{"compound": "CoNiSi4", "space_group": "R-3m", "system": "(01-12) surface", "method": "the study of adsorption in HSE06 (starting from r2SCAN's structures)", "DFT-HSE06 adsorption energy of atomic hydrogen [eV]": -0.41, "CH3 adsorption energy (HSE06) [eV]": 0.27, "ΔE_ads(H) − ΔE_ads(CH3) (HSE06) [eV]": -0.68}
{"compound": "B2 Ru2 Sr1", "space_group": "#70", "system": "(111) surface plane", "method": "the study of adsorption in HSE06 (starting from r2SCAN's structures)", "DFT-HSE06 adsorption energy of atomic hydrogen [eV]": -0.977}
{"compound": "Zr2GaC MAX phase", "system": "(0001) surface plane", "method": "the study of adsorption in HSE06 (starting from r2SCAN's structures)", "DFT-HSE06 adsorption energy of atomic hydrogen [eV]": -1.59, "DFT-HSE06 adsorption energy of atomic nitrogen [eV]": -2.75, "difference in adsorption energies (H minus N) at the HSE06 level [eV]": 1.161}
{"compound": "C15 ZrMo2", "system": "(111) surface plane", "method": "the study of adsorption in HSE06 (starting from r2SCAN's structures)", "DFT-HSE06 adsorption energy of atomic hydrogen [eV]": -0.919}
{"compound": "CdInBr3", "space_group": "Pnma", "system": "(001) surface", "method": "the study of adsorption in HSE06 (starting from r2SCAN+rVV10's structures)", "DFT-HSE06 adsorption energy of atomic hydrogen [eV]": 1.45}
{"compound": "Y3GaO6", "space_group": "Cmc21", "system": "(110) surface", "method": "the study of adsorption in HSE06 (starting from r2SCAN's structures)", "remark": "at this coverage", "DFT-HSE06 adsorption energy of atomic hydrogen [eV]": 1.09}
{"compound": "Hf1 N2 Sc1", "space_group": "#166", "system": "(10-14) surface plane", "method": "the study of adsorption in HSE06 (starting from r2SCAN's structures)", "DFT-HSE06 adsorption energy of atomic hydrogen [eV]": -0.23}
{"compound": "CsCl-type NiGa", "system": "(110) surface plane", "method": "the study of adsorption in HSE06 (starting from r2SCAN's structures)", "DFT-HSE06 adsorption energy of atomic hydrogen [eV]": -0.21, "DFT-HSE06 adsorption energy of atomic nitrogen [eV]": 1.36, "difference in adsorption energies (H minus N) at the HSE06 level [eV]": -1.57}
{"compound": "Si1 Ti3", "space_group": "#86", "system": "(110) surface plane", "method": "the study of adsorption in HSE06 (starting from r2SCAN's structures)", "DFT-HSE06 adsorption energy of atomic hydrogen [eV]": -1.30, "DFT-HSE06 adsorption energy of atomic nitrogen [eV]": -3.24, "difference in adsorption energies (H minus N) at the HSE06 level [eV]": 1.94}
{"compound": "Hf1 Sb1", "space_group": "#63", "system": "(010) surface plane", "method": "the study of adsorption in HSE06 (starting from r2SCAN's structures)", "DFT-HSE06 adsorption energy of atomic hydrogen [eV]": -1.18}
{"compound": "YNi4In6", "space_group": "P-6m2", "system": "(20-21) surface", "method": "the study of adsorption in HSE06 (starting from r2SCAN's structures)", "remark": "on one of two sides that nearly tie", "DFT-HSE06 adsorption energy of atomic hydrogen [eV]": -0.53, "CO adsorption energy (HSE06) [eV]": -1.649, "ΔE_ads(H) − ΔE_ads(CO) (HSE06) [eV]": 1.12}
{"compound": "Ga1 Hf2 N1 Zr1", "space_group": "#63", "system": "(130) surface plane", "method": "the study of adsorption in HSE06 (starting from r2SCAN's structures)", "DFT-HSE06 adsorption energy of atomic hydrogen [eV]": -1.31}
{"compound": "Ni5 Si1 Zn2", "space_group": "#65", "system": "(221) surface plane", "method": "the study of adsorption in HSE06 (starting from r2SCAN's structures)", "DFT-HSE06 adsorption energy of atomic hydrogen [eV]": -0.89, "DFT-HSE06 adsorption energy of atomic sulfur [eV]": -1.894, "difference in adsorption energies (H minus S) at the HSE06 level [eV]": 1.00}
{"compound": "Mo1 O6 Sc2", "space_group": "#136", "system": "(110) surface plane", "method": "the study of adsorption in HSE06 (starting from r2SCAN's structures)", "DFT-HSE06 adsorption energy of atomic hydrogen [eV]": -0.53}
{"compound": "Cu2GaAlTe4", "space_group": "I-4", "system": "(100) surface", "method": "the study of adsorption in HSE06 (starting from r2SCAN+rVV10's structures)", "DFT-HSE06 adsorption energy of atomic hydrogen [eV]": -0.49}
{"compound": "Rh2HfGa", "space_group": "I4/mmm", "system": "(112) surface", "method": "the study of adsorption in HSE06 (starting from r2SCAN's structures)", "DFT-HSE06 adsorption energy of atomic hydrogen [eV]": -0.64, "DFT-HSE06 adsorption energy of atomic sulfur [eV]": -1.724, "difference in adsorption energies (H minus S) at the HSE06 level [eV]": 1.09}